DFT (PBEsol) run on YbMn2Ge2 in I4/mmm, (100) facet, 5.8 Å film finished: work function = 3.89 eV
DFT-LDA run on LaAgAl4Ge2 in R-3m, (10-10) facet, 6.1 Å film finished: work function = 4.04 eV
DFT (PBEsol) run on RuRh3 in I4/mmm, (100) facet, 7.5 Å film finished: work function = 5.21 eV
DFT (PBEsol) run on Cu2Ru3O8 in C2/m, (100) surface, 14.1 Å film (remark: doubtful) finished: work function = 5.36 eV
HSE03 run on ScAu3 in Pmmn, (100) facet, 9.6 Å film finished: work function = 4.46 eV
r2SCAN+D3(BJ)-ATM+SOC run on Ag9Cu in P4/m, (110) facet, 18.0 Å film finished: work function = 4.02 eV
HISS run on Zr3O, (11-20) film, about 11 Å thick, with Ti for the outermost Zr (remark: doubtful: this k-mesh is coarse for a metal) finished: work function = 2.89 eV
HSE06 hybrid DFT run on Y3Zn2Ga, (110) film, about 8 Å thick, with Al for the outermost Ga finished: work function = 3.74 eV
HSE06 hybrid DFT run on Pd5Zn in P-62m, (10-10) facet, 12.3 Å film finished: work function = 4.64 eV
TM run on WRuB4 in P-6m2, (11-20) facet, 8.7 Å film finished: work function = 4.78 eV
r2SCAN meta-GGA run on CrIrGa2 in Fm-3m, (110) facet, 4.3 Å film finished: work function = 4.76 eV
HSE06 hybrid DFT run on VRh in P4/mmm, (101) facet, 6.5 Å film finished: work function = 4.68 eV
HSE06 hybrid DFT run on MgLaIrGe2, (100) film, about 12 Å thick, with Y for the outermost La finished: work function = 3.85 eV
r2SCAN meta-GGA run on Ru2Rh2NiAl5 in P4mm, (110) facet, 6.3 Å film finished: work function = 4.81 eV
DFT-LDA run on WRu3Al2 in P4/mmm, (110) facet, 8.5 Å film finished: work function = 4.88 eV
vdW-DF run on YTaAl in P4/nmm, (100) surface, 4.1 Å film finished: work function = 2.98 eV
r2SCAN+rVV10 run on Zr2Co2Al in Immm, (010) surface, 10.4 Å film finished: work function = 4.28 eV
MS-PBEl run on trinickel aluminide in Pmmn, (100) facet, 4.0 Å film finished: work function = 4.80 eV
N12 run on Hf2ZrMo3N6 in P-62m, (10-10) surface, 13.2 Å film finished: work function = 3.76 eV
v2-sregTM run on Mg3La3IrPd2 in P-62m, (10-10) facet, 19.4 Å film finished: work function = 2.87 eV
HSE06 hybrid DFT run on WPt3 in Pmmn, (100) facet, 6.8 Å film finished: work function = 5.30 eV
GAM run on Cu2ZrS3, I substituting for S (next to 2 Cu and 2 Zr) in a sheet, 1 in 18 (remark: doubtful) finished: work function = 4.51 eV
BLYP run on ScNbGe, (001) film, about 7 Å thick (on the ordered crystal's own axes) finished: work function = 2.31 eV
DFT (PBEsol) run on LaYAu4, (101) film, about 10 Å thick, with Ag for the outermost Au finished: work function = 4.05 eV